DFT results

Task: estimate the PET-MAD-S 1.6 (machine-learned potential) result for Al2B3P4As (R3m) (remark: without LO-TO splitting).
Answer: ω_max(Γ) 747 cm-1

Task: estimate the SevenNet-l3i5 (machine-learned potential) result for RhAuO₂ (P6₃/mmc, No. 194) (remark: without LO-TO splitting).
Answer: ω_max(Γ) 680 cm-1

Q: What does r2SCAN give for Ca₃BaTe₄ (P4/mmm, No. 123) (remark: without LO-TO splitting)?
A: The ω_max(Γ) is 197 cm-1.

Task: estimate the PET-MAD-S 1.6 (machine-learned potential) result for InBSb₂ (P4̄m2, No. 115) (remark: without LO-TO splitting).
Answer: ω_max(Γ) 511 cm-1